Calculated properties

With r²SCAN+rVV10, we obtain for GaNi<sub>14</sub>V [No. 123] (remark: doubtful) a density of electronic states g(E) within roughly 0.4 eV on either side of the Fermi level of 0.996 states/eV per atom, a spin polarization near the Fermi level of -64.18 % and a largest local spin magnetic moment μ<sub>spin</sub> of 0.951 Bohr magnetons.
Calculations on HfBi3 [Cmcm] with LDA yield a density of electronic states g(E) within roughly 0.4 eV on either side of the Fermi level of 0.572 states/eV per atom.
Calculations on the (100) facet of ordered ZnS<sub>0.4</sub>Te<sub>0.6</sub> [No. 119] (slab thickness = 6.2 Å) with HSE06 yield a mean NN distance of 2.460 Å and a minimum atomic pair distance r<sub>min</sub> of 2.306 Å.
With r2SCAN, we obtain for RhPd<sub>3</sub>Cr<sub>12</sub> [No. 202] a volume per atom of 12 Å³ per atom.